Simulation summary

Crystal  Symmetry  System  Theory  Remark  Result
Al2S2Se  Imm2  -  PBEsol  -  hole effective mass (harmonic mean over directions) 0.767 m_0; arithmetic mean of the Voigt and Reuss shear moduli 20.54 GPa; Young's modulus E in the Hill approximation 51.05 GPa; Poisson's ratio ν_H in the Hill approximation 0.243; longitudinal wave speed c_L in a polycrystal 4.534 km/s
Hf3ZrC4  Pm-3m  -  PET-OMAD-S (machine-learned potential)  -  cell volume per atom 12 Å3/atom
Fe2CoGe  P4/mmm  -  PBEsol+DMFT  -  largest lasting magnetic moment of any d shell in the paramagnetic regime 1.955 μ_B; largest instantaneous d-shell moment m_inst 2.402 μ_B
Ni3SbSn2  P6/mmm  -  r2SCAN  -  ρλ product along [001] 8.424 10⁻¹⁶ Ω m²
HfS4Se2Sn2  P-3m1  -  rVV10  -  cell volume per atom 25 Å3/atom
Cs3Au2Br  P4/mmm  -  PET-MAD-S 1.6 (machine-learned potential)  -  cell volume per atom 39 Å3/atom
ordered Sn0.125Ge0.125Si0.75  Pmm2  pressure: 4 GPa  LDA  doubtful: the gap is so narrow that the bands may be crossed or inverted  calculated bandgap energy 0.0 eV
NiO3Zr  R-3  -  PET-OMat-S (machine-learned potential)  -  cell volume per atom 12 Å3/atom